Simulation summary

Formula; Space group; Case; Theory; Remark; μ_tot (per 2-atom cell, 12.5% tensile strain) [μ_B]; μ_tot (per 2-atom cell, 15% tensile strain) [μ_B]; μ_tot (per 2-atom cell, 17.5% tensile strain) [μ_B]; μ_tot (per 2-atom cell, 20% tensile strain) [μ_B]; μ_tot (per 2-atom cell, 22.5% tensile strain) [μ_B]; μ_tot (per 2-atom cell, 25% tensile strain) [μ_B]
Co (cobalt); P63/mmc; in tension along [10-10], other stresses relaxed; GGA-PBEsol; past the first instability in PBEsol; 3.26; 3.29; 3.33; 3.36; 3.38; 3.4